[RPBE on rescaled r2SCAN geometries] tetragonal intermetallic Os₂Al₃ [No. 139], free-standing [110] nanowire (d = 0.44 nm), Al₃Os₂ per period, 5 atoms in total (remark: this method missed its lab check on elements' work functions; partly reconstructed from the ideal cut): work function = 4.15 eV
[r²SCAN] tetragonal niobium phosphide NbP [No. 109], suspended (112)-oriented film, 0.66 nm in thickness,, asymmetric slab of 6 atomic layers, ordered H adlayer (3.4 atoms/nm²) on the Nb-terminated top surface (remark: this method missed its lab check on elements' work functions): work function (mean of the top and bottom faces) = 4.22 eV